rev-vdW-DF2 run on Ca2In [#62], (010) facet, 8.0 Å thick film finished: WF = 3.3 eV
HSE06 run on CoAg3Cu2 [P3m1], (11-20) surface, 4.1 Å film finished: WF = 4.2 eV
rMS-RPBEl run on ordered ScAs0.5Sb0.5 [#123], (110) facet, 16.9 Å thick film finished: WF = 4.2 eV
BEEF-vdW run on GdCoSi3 [#107], (100) facet, 8.1 Å thick film finished: WF = 4.4 eV
rVV10 run on TaCoTe5 [#63], two-dimensional (2D) nanosheet, layer number N = 1 finished: WF = 5.0 eV
r²SCAN run on Ti2V2GaS8 [Imm2], (110) surface, 14.5 Å film finished: WF = 5.3 eV
r²SCAN run on Zr8CN2 [#12], (001) facet, 9.7 Å thick film finished: WF = 4.1 eV
PBEsol run on TiV2Ir [#216], (110) facet, 6.4 Å thick film finished: WF = 4.6 eV
r²SCAN run on LaYAuZn [#99], (110) facet, 5.1 Å thick film finished: WF = 3.0 eV
PBEsol run on RuNiCuAl2 [#107], (100) facet, 4.4 Å thick film finished: WF = 4.2 eV
HSE06 run on Ir4Al, (100) thin film, ≈9-Å-thick layer, film plane {310} in the underlying cubic frame, outermost Ir exchanged for Pt finished: WF = 5.0 eV
HSE06 run on Mg3Pd, (11-20) film, about 12 Å thick, with Cd for the outermost Mg finished: WF = 4.1 eV
HISS run on LaRhGe2 [#63], (001) facet, 8.7 Å thick film finished: WF = 4.1 eV
HSE06 run on ZrAu2Al2 [P4/nmm], (100) surface, 8.1 Å film finished: WF = 4.5 eV
r²SCAN run on Sr3In4Al2 [C2/m], (010) surface, 7.3 Å film finished: WF = 3.6 eV
r²SCAN run on AuIn2Sn2Sb [#166], (11-20) facet, 5.4 Å thick film finished: WF = 4.0 eV
EV93 run on LaPdAuSn2 [#11], (010) facet, 9.2 Å thick film finished: WF = 3.6 eV
HSE06 run on Heusler ScNi2Al, (110) facet, 8.5 Å thick film finished: WF = 3.9 eV
PBEsol run on CaLaSi2, (001) thin film, thickness: approx. 13 Å, indexing: ordered cell finished: WF = 3.8 eV
MS0 run on Ta4Mo [#166], (0001) facet, 9.4 Å thick film finished: WF = 3.6 eV
PBEsol run on Pd4Au3 [#71], (010) facet, 3.9 Å thick film finished: WF = 5.3 eV
HSE03 run on VSnO2 [#166], (11-20) facet, 7.6 Å thick film (remark: doubtful: this k-mesh is coarse for a metal) finished: WF = 3.9 eV
optB86b-vdW run on Pt4In, (100) thin film, ≈9-Å-thick layer, film plane {310} in the underlying cubic frame, outermost Pt exchanged for Ir finished: WF = 5.1 eV
r²SCAN run on Hf2Si [#189], (10-10) facet, 12.5 Å thick film finished: WF = 3.9 eV